Computed values

| Compound | Symmetry | Case | Method | Remark | Result |
|---|---|---|---|---|---|
| Zr3O | R-3c | - | rev-vdW-DF2 | - | shortest O-Zr interatomic distance 2.263 angstrom; nearest-neighbour Zr-Zr distance 3.186 angstrom |
| reaction Ir(EtCp)(cod)* → Ir(cyclo[CCH2CH2CHCHCH2CH2CH])(EtCp)* + H* on Ir(111) precovered with 1.2 (EtCp) per nm² | - | 1.61 nm² cell, cod: 1,5-cyclooctadiene | optB88-vdW//rev-vdW-DF2 | the same calculation in rev-vdW-DF2 missed its lab check on clean surfaces' barriers; it binds differently on the clean surface | change in apparent activation energy relative to the clean surface, both measured from the gas phase 0.03 eV |
| amorphous SiO2 (4.1 OH/nm²) | - | etch step (*O)3Si(OH) + HCl(g) → (*O)3SiCl + H2O(g) (HCl replacing OH), site with one Si atom initially bonded to four O atoms (1.60, 1.63, 1.64, 1.64 Å), 1.45 nm² surface cell | ωB97M-V//r2SCAN+rVV10 | not checked against measurements; one patch of a glass that a learned potential made; one site of one small amorphous model; the surface is metastable, as it has a lower form | E_ads before reaction (negative = bound) -0.33 eV; ΔE_rxn (separated reactants → separated products) 0.25 eV; E_rxn at the best site found, isolated reactants to isolated products 0.20 eV; reaction energy to the adsorbed products, referenced to the separated reactants, excluding desorption 0.04 eV; energy to desorb the gaseous product 0.21 eV |
| HfZrO4 (HZO) | Cmmm | Zr-site Y, chemical potentials referenced to the elemental phases | DFT-HSE06 | a lower state may be missing; a hybrid suits this metal reservoir poorly; not checked against measurements | ΔHf (EF = E_VBM + Eg/2) 0.72 eV; preferred defect charge q with the electron chemical potential at mid-gap -1 e; defect formation energy of the +1 charge state for EF at the valence band edge 2.73 eV; defect formation energy of the -1 charge state for EF at the valence band edge 3.38 eV |